| Crystal | Space group | System | Method | Remark | Result |
|---|---|---|---|---|---|
| Si | - | diffusion of interstitial Pd, path: the lowest for long-range travel, charge 0 | r²SCAN | - | E$_{m}$ 0.14 eV |
| Al$_{3}$V | #139 | Al self-interstitial ($\mathrm{Al_{i}}$), D0_22 structure | GGA-PBEsol | the same calculation in r2SCAN missed its lab check on diffusion in compounds; a lower path may exist | E$_{m}$ along c 0.99 eV; activation enthalpy for diffusion parallel to c, ΔH$_{f}$ + ΔH$_{m}$, at stoichiometry and 300 °C 5.98 eV; migration barrier along the c axis relative to the lowest metastable state on the path 0.48 eV |
| TiAlN$_{2}$ | #141 | diffusion of interstitial Sn, ordered phase of the alloy | optB86b-vdW on r2SCAN geometries | not checked against measurements; a lower, disordered structure isn't counted | migration barrier in all three dimensions 1.63 eV; highest saddle-point energy along the Sn diffusion path relative to bulk Sn 15.63 eV; true interstitial energy above the ground-state configuration on a host lattice site 0.91 eV; migration barrier for purely interstitial diffusion, without occupying a host lattice site 1.04 eV |
| diffusion of the interstitial N along the (211) twin boundary in θ-CuAl2 | - | - | r²SCAN | not checked against measurements | migration barrier along [01$\bar{1}$] 1.68 eV; E$_{a}$ for in-plane migration perpendicular to [01$\bar{1}$] 1.68 eV; lowest-direction migration energy relative to bulk -0.09 eV; migration barrier in the easiest direction minus the bulk's, plus the segregation energy -0.31 eV |